First-principles data

Task: estimate the r2SCAN+rVV10 result for Nb(110)/CaZrO3(001) (remark: this method failed a lab check: a work of adhesion's change between two substrates).
Answer: interfacial cleavage energy 2.03 J m⁻², work of adhesion (capped at twice the metal surface energy) 2.03 J m⁻² and contact angle 100 deg

Task: estimate the r2SCAN+rVV10 result for P213 CoSi(100) on P42/mnm MgF2(100) (remark: this method failed a lab check: work of separation).
Answer: work of separation (WoS) 0.45 J m⁻²

Task: estimate the r2SCAN+rVV10 result for Be(10-10) (P63/mmc) on a Rb2PaF7(001) (C2/c) substrate (remark: this method failed a lab check: work of separation).
Answer: work of separation (WoS) 0.69 J m⁻²

Task: estimate the r2SCAN+rVV10 result for Pa-3 MgTe2(110) on P-3m1 La2O3(0001).
Answer: work of separation (WoS) 0.78 J m⁻², shortest interatomic distance across the interface 1.94 angstrom and interfacial dipole 0.76 eV

Task: estimate the r2SCAN+rVV10 result for WS2(0001) (P63/mmc) on a LaGaO3(110) (Pnma) substrate.
Answer: work of separation (WoS) 0.38 J m⁻², shortest interatomic distance across the interface 3.05 angstrom and interfacial dipole 0.04 eV

Task: estimate the r2SCAN+rVV10 result for P6222 NbGe2(10-10) on P-4m2 AlInP2(100) [zincblende (110)] (remark: this method failed a lab check: work of separation).
Answer: work of separation (WoS) 1.44 J m⁻²

Q: What does r2SCAN+rVV10 give for Co(0001) (P63/mmc) on a Se(10-10) (P3121) substrate (remark: this method failed a lab check: work of separation)?
A: The work of separation (WoS) is 2.47 J m⁻².

Task: estimate the r2SCAN+rVV10 result for Rh(110) (Fm-3m) on a BiFeO3(11-20) (R3c) substrate (remark: this method failed a lab check: work of separation).
Answer: work of separation (WoS) 2.24 J m⁻²